HSE06 on r²SCAN geometries gives F-43m CdTe containing 9.0×10²⁰ cm⁻³ of Cu_Cd defects (6.25% of Cd sites) (regular array of uncharged dopant atoms, r2SCAN+rVV10-optimized cell of the undoped host, spin-orbit effects omitted) (remark: not checked against measurements) a shift on doping of the lowest level into which the valence band edge splits (minority spin) of -0.546 eV, a spectral weight of the lowest level into which the valence band edge splits (minority spin) of 8 %, a shift on doping of the second-lowest level into which the valence band edge splits (minority spin) of 0.236 eV and a spectral weight of the second-lowest level into which the valence band edge splits (minority spin) of 89 %.